DFT results

DFT (PBEsol) predicts that the (100) surface of InGa2P3 (C2) (5.9 Å film) has a surface energy of 0.85 J/m².
DFT (PBEsol) predicts that a (001)-oriented surface of AgMgF4 (P2_1/c, monoclinic) (13.5 Å thick layer) has a surface energy of 0.51 J/m².
HSE06 hybrid DFT gives a (100)-oriented surface of AgScSe2 (P2_12_12_1, orthorhombic) (6.0 Å thick layer) a surface energy of 0.57 J/m².
DFT (PBEsol) gives a (010)-oriented surface of Al2CoSi2 (C2/m, monoclinic) (5.5 Å thick layer) a surface energy of 1.56 J/m².
BEEF-vdW predicts that the (010) surface of NbW3Mo8 (Cmmm) (9.4 Å film) (remark: doubtful: it includes the strain energy of another functional's geometry) has a surface energy of 3.50 J/m².
HSE06 hybrid DFT gives a (110)-oriented surface of Al2AsBi (I-42d, tetragonal) (4.3 Å thick layer) a surface energy of 0.47 J/m².
r²SCAN+D4 gives a (100)-oriented surface of KIO2F2 (Pca2_1, orthorhombic) (12.4 Å thick layer) a surface energy of 0.32 J/m².
DFT (PBEsol) predicts that a (10-10)-oriented surface of NiScLaP2 (P6_3mc, hexagonal) (13.8 Å thick layer) has a surface energy of 1.92 J/m².